First-principles data

We ran r²SCAN+rVV10 on a shorted capacitor of polar (Pca21) Hf0.5Zr0.5O2 (001) on Ti-ended TiN(111) and under Pd(111) (8 cation planes thick, ordered alloy, rock-salt TiN and fcc Pd strained to fit the film, abrupt single-domain model, polarization counted from cubic fluorite, polarized away from the top interface, planes counted from the interface that the polarization points away from) (remark: not checked against measurements; the top electrode is strained by up to 5.4%; the film became distorted at an interface) and found that its plane-resolved DOS at E = E_F in cation plane no. 1 is 0.051 per eV per cation, its plane-resolved DOS at E = E_F in cation plane no. 2 is 0.0036 per eV per cation, its plane-resolved DOS at E = E_F in cation plane no. 3 is 0.00030 per eV per cation, its plane-resolved DOS at E = E_F in cation plane no. 4 is 4.3e-05 per eV per cation, its plane-resolved DOS at E = E_F in cation plane no. 5 is 0.00029 per eV per cation and its plane-resolved DOS at E = E_F in cation plane no. 6 is 0.0057 per eV per cation.

We ran r²SCAN+rVV10 on a tetragonal PbTiO3(001) film (space group P4mm) between two short-circuited RuO2-terminated SrRuO3(001) electrodes (17 cation planes thick, ending in PbO, cubic perovskite SrRuO3 strained to fit the film, abrupt single-domain model, with Ca in place of all the outermost cations at its top interface, polarized toward the top interface, planes counted from the interface that the polarization points away from) (remark: not checked against measurements) and found that its plane-resolved DOS at E = E_F in cation plane no. 1 is 0.044 per eV per cation, its plane-resolved DOS at E = E_F in cation plane no. 2 is 0.015 per eV per cation, its plane-resolved DOS at E = E_F in cation plane no. 3 is 0.0017 per eV per cation, its plane-resolved DOS at E = E_F in cation plane no. 4 is 0.00050 per eV per cation, its plane-resolved DOS at E = E_F in cation plane no. 5 is 3.8e-05 per eV per cation and its plane-resolved DOS at E = E_F in cation plane no. 6 is 1.9e-05 per eV per cation.

We ran r²SCAN+rVV10 on a polar tetragonal (P4mm) BaTiO3(001) slab between the (001) faces of two short-circuited platinum electrodes (17 cation planes thick, ending in TiO2, fcc Pt strained to fit the film, abrupt single-domain model, with Nb in place of all the outermost cations at its top interface, polarized toward the top interface, reached by spontaneous reversal from the opposite polarity, planes counted from the interface that the polarization points away from) (remark: not checked against measurements) and found that its plane-resolved DOS at E = E_F in cation plane no. 1 is 0.10 per eV per cation, its plane-resolved DOS at E = E_F in cation plane no. 2 is 0.0071 per eV per cation, its plane-resolved DOS at E = E_F in cation plane no. 3 is 0.0057 per eV per cation, its plane-resolved DOS at E = E_F in cation plane no. 4 is 0.00015 per eV per cation, its plane-resolved DOS at E = E_F in cation plane no. 5 is 0.00023 per eV per cation and its plane-resolved DOS at E = E_F in cation plane no. 6 is 3.5e-06 per eV per cation.

When a tetragonal KNbO3(001) film (space group P4mm) between two short-circuited SrO-terminated SrNbO3(001) electrodes (17 cation planes thick, ending in NbO2, cubic perovskite SrNbO3 strained to fit the film, started as one domain, polarity named as it started, planes counted from the interface that the polarization points away from) is calculated with r²SCAN+rVV10 (remark: not checked against measurements; the film split into two opposed domains, so its polarization and field are only means), the plane-resolved DOS at E = E_F in cation plane no. 1 is 0.24 per eV per cation, the plane-resolved DOS at E = E_F in cation plane no. 2 is 0.0060 per eV per cation, the plane-resolved DOS at E = E_F in cation plane no. 3 is 0.53 per eV per cation, the plane-resolved DOS at E = E_F in cation plane no. 4 is 0.0061 per eV per cation, the plane-resolved DOS at E = E_F in cation plane no. 5 is 0.40 per eV per cation and the plane-resolved DOS at E = E_F in cation plane no. 6 is 0.0057 per eV per cation.

When an MFM capacitor at V = 0 (film: Pca21 HfO2 (111), both electrodes: Ru (0001)) (6 cation planes thick, hcp Ru strained to fit the film, abrupt single-domain model, polarization counted from cubic fluorite, with 1/2 H added for each outermost cation at its top interface, polarized toward the top interface, planes counted from the interface that the polarization points away from) is calculated with r²SCAN+rVV10 (remark: not checked against measurements), the plane-resolved DOS at E = E_F in cation plane no. 1 is 0.10 per eV per cation, the plane-resolved DOS at E = E_F in cation plane no. 2 is 0.0052 per eV per cation, the plane-resolved DOS at E = E_F in cation plane no. 3 is 0.00026 per eV per cation, the plane-resolved DOS at E = E_F in cation plane no. 4 is 0.00019 per eV per cation, the plane-resolved DOS at E = E_F in cation plane no. 5 is 0.0045 per eV per cation and the plane-resolved DOS at E = E_F in cation plane no. 6 is 0.081 per eV per cation.

We ran r²SCAN+rVV10 on a wurtzite Al0.67Sc0.33N(0001) thin-film capacitor with its top and bottom Mo(110) electrodes shorted together (8 cation planes thick, ordered alloy with zigzag chains of the rarer cation, bcc Mo strained to fit the film, abrupt single-domain model, with 1/3 N added for each outermost cation at its top interface, polarized toward the top interface, planes counted from the interface that the polarization points away from) (remark: not checked against measurements) and found that its plane-resolved DOS at E = E_F in cation plane no. 1 is 0.039 per eV per cation, its plane-resolved DOS at E = E_F in cation plane no. 2 is 0.0041 per eV per cation, its plane-resolved DOS at E = E_F in cation plane no. 3 is 0.00053 per eV per cation, its plane-resolved DOS at E = E_F in cation plane no. 4 is 7.5e-05 per eV per cation, its plane-resolved DOS at E = E_F in cation plane no. 5 is 9.5e-05 per eV per cation and its plane-resolved DOS at E = E_F in cation plane no. 6 is 0.00056 per eV per cation.

We ran r²SCAN+rVV10 on an MFM capacitor at V = 0 (film: Pca21 Hf0.5Zr0.5O2 (001), both electrodes: Mo (110)) (8 cation planes thick, ordered alloy, bcc Mo strained to fit the film, single domain, polarization counted from cubic fluorite, with In in place of all the outermost cations and 1/2 O removed for each outermost cation at its top interface, polarized toward the top interface, planes counted from the interface that the polarization points away from) (remark: not checked against measurements; an interface reacted) and found that its plane-resolved DOS at E = E_F in cation plane no. 1 is 0.084 per eV per cation, its plane-resolved DOS at E = E_F in cation plane no. 2 is 0.0044 per eV per cation, its plane-resolved DOS at E = E_F in cation plane no. 3 is 0.00023 per eV per cation, its plane-resolved DOS at E = E_F in cation plane no. 4 is 1.8e-05 per eV per cation, its plane-resolved DOS at E = E_F in cation plane no. 5 is 4.8e-05 per eV per cation and its plane-resolved DOS at E = E_F in cation plane no. 6 is 0.00056 per eV per cation.

When a short-circuited capacitor of wurtzite Al0.67Sc0.33N (0001) between a W(110) bottom electrode and an Al(111) top electrode (8 cation planes thick, ordered alloy with zigzag chains of the rarer cation, bcc W and fcc Al strained to fit the film, abrupt single-domain model, polarized away from the top interface, planes counted from the interface that the polarization points away from) is calculated with r²SCAN+rVV10 (remark: not checked against measurements; an electrode reconstructed), the plane-resolved DOS at E = E_F in cation plane no. 1 is 0.027 per eV per cation, the plane-resolved DOS at E = E_F in cation plane no. 2 is 0.0030 per eV per cation, the plane-resolved DOS at E = E_F in cation plane no. 3 is 0.00042 per eV per cation, the plane-resolved DOS at E = E_F in cation plane no. 4 is 9.5e-05 per eV per cation, the plane-resolved DOS at E = E_F in cation plane no. 5 is 0.00024 per eV per cation and the plane-resolved DOS at E = E_F in cation plane no. 6 is 0.0013 per eV per cation.

When a short-circuited MoN(0001)/Al0.86B0.14N(0001)/MoN(0001) capacitor with a wurtzite film and Mo-terminated electrodes (8 cation planes thick, ordered alloy with zigzag chains of the rarer cation, NiAs-type MoN strained to fit the film, single domain, planes counted from the interface that the polarization points away from) is calculated with r²SCAN+rVV10 (remark: not checked against measurements; the electrode is strained by up to 6.4%; an interface reacted), the plane-resolved DOS at E = E_F in cation plane no. 1 is 0.014 per eV per cation, the plane-resolved DOS at E = E_F in cation plane no. 2 is 0.0014 per eV per cation, the plane-resolved DOS at E = E_F in cation plane no. 3 is 0.00015 per eV per cation, the plane-resolved DOS at E = E_F in cation plane no. 4 is 2.1e-05 per eV per cation, the plane-resolved DOS at E = E_F in cation plane no. 5 is 3.8e-05 per eV per cation and the plane-resolved DOS at E = E_F in cation plane no. 6 is 0.00033 per eV per cation.

We ran r²SCAN+rVV10 on a shorted capacitor of tetragonal (P4mm) PbTiO3 (001) between Ru(0001) electrodes (11 cation planes thick, ending in TiO2, hcp Ru strained to fit the film, abrupt single-domain model, planes counted from the interface that the polarization points away from) (remark: not checked against measurements) and found that its plane-resolved DOS at E = E_F in cation plane no. 1 is 0.074 per eV per cation, its plane-resolved DOS at E = E_F in cation plane no. 2 is 0.0038 per eV per cation, its plane-resolved DOS at E = E_F in cation plane no. 3 is 0.0045 per eV per cation, its plane-resolved DOS at E = E_F in cation plane no. 4 is 0.00016 per eV per cation, its plane-resolved DOS at E = E_F in cation plane no. 5 is 0.0058 per eV per cation and its plane-resolved DOS at E = E_F in cation plane no. 6 is 7.9e-05 per eV per cation.

When a wurtzite AlN(0001) thin-film capacitor with its top and bottom Pt(111) electrodes shorted together (8 cation planes thick, fcc Pt strained to fit the film, abrupt single-domain model, with 1/3 N removed for each outermost cation at its top interface, polarized toward the top interface, planes counted from the interface that the polarization points away from) is calculated with r²SCAN+rVV10 (remark: not checked against measurements; an electrode reconstructed), the plane-resolved DOS at E = E_F in cation plane no. 1 is 0.0062 per eV per cation, the plane-resolved DOS at E = E_F in cation plane no. 2 is 0.0011 per eV per cation, the plane-resolved DOS at E = E_F in cation plane no. 3 is 0.00011 per eV per cation, the plane-resolved DOS at E = E_F in cation plane no. 4 is 3.3e-05 per eV per cation, the plane-resolved DOS at E = E_F in cation plane no. 5 is 0.00012 per eV per cation and the plane-resolved DOS at E = E_F in cation plane no. 6 is 0.0013 per eV per cation.

We ran r²SCAN+rVV10 on an MFM capacitor at V = 0 (film: Pca21 Hf0.5Zr0.5O2 (001), both electrodes: W (110)) (8 cation planes thick, ordered alloy, bcc W strained to fit the film, abrupt single-domain model, polarization counted from cubic fluorite, with Hf in place of all the outermost cations at its top interface, polarized toward the top interface, planes counted from the interface that the polarization points away from) (remark: not checked against measurements) and found that its plane-resolved DOS at E = E_F in cation plane no. 1 is 0.10 per eV per cation, its plane-resolved DOS at E = E_F in cation plane no. 2 is 0.0053 per eV per cation, its plane-resolved DOS at E = E_F in cation plane no. 3 is 0.00028 per eV per cation, its plane-resolved DOS at E = E_F in cation plane no. 4 is 2.4e-05 per eV per cation, its plane-resolved DOS at E = E_F in cation plane no. 5 is 5.4e-05 per eV per cation and its plane-resolved DOS at E = E_F in cation plane no. 6 is 0.00066 per eV per cation.